First-principles data

r2SCAN+rVV10 predicts that trigonal ZrIBr [P3̄m1, trigonal] has a volume of 27.8 Å³ per atom. r2SCAN+rVV10 gives rhombohedral Zr₄P₃Te₂ [R3̄m, rhombohedral] a net moment of 0.00 μB per atom. PBE predicts that tetragonal Bi₃LaLi₄ [P4/mmm, tetragonal] has a density of 6.50 g/cm³, an energy above competing phases of 92 meV/atom, a cohesive energy of 2.85 eV/atom and a states at Fermi level of 0.18 per eV per atom. r2SCAN+D4 gives monoclinic ZrSeCl₃ [P2/c, monoclinic] a density of 3.30 g/cm³ and an energy above competing phases of 58 meV/atom. r2SCAN gives BiSn2Te2 [R3m] an energy of formation of -0.07 eV per atom. G0W0 from r2SCAN (with r2SCAN's spin-orbit coupling added) predicts that Sr3WO6 [P21/c] has a theoretical least direct gap by G0W0 with spin-orbit coupling of 5.24 eV and a theoretical excess of the least direct gap over the band gap by G0W0 with spin-orbit coupling of 0.18 eV. r2SCAN, harmonic predicts that rhombohedral ZnCaNF [R3̄m, rhombohedral] (element: Zn) has a lowest optical phonon at Γ (negative if imaginary) by r2SCAN of 126 cm⁻¹, a highest phonon at Γ without the LO shift by r2SCAN of 491 cm⁻¹, a lowest phonon among the waves that double the cell (negative if imaginary) by r2SCAN of 59 cm⁻¹, a most imaginary phonon (negative, or 0 if there is none) by r2SCAN of 0 cm⁻¹, a top of the phonon spectrum by r2SCAN of 541 cm⁻¹ and a mean phonon frequency by r2SCAN of 276 cm⁻¹. the Wannier-Mott model (on r2SCAN's masses and permittivity) gives trigonal Mg₅SrAs₄ [P3̄m1, trigonal] a radius of the exciton by the Wannier-Mott model of 46.1 Å and a binding energy of the exciton by the Wannier-Mott model of 0.019 eV.